First-principles data

| crystal | symmetry | system | method | result |
|---|---|---|---|---|
| HfTe4 | P4/mcc | temperature: 800 | Boltzmann equation in the hybrid HSE06 | average phonon linewidth as a percentage of frequency at 800 K from a BTE calculation at the HSE06 level 3.52 %; coherence fraction κC/κL at 800 K (HSE06, BTE) 7.20 % |
| Ba2YInTe5 | Cmc21 | temperature: 800 | Boltzmann equation in the hybrid HSE06 | average phonon linewidth as a percentage of frequency at 800 K from a BTE calculation at the HSE06 level 7.50 % |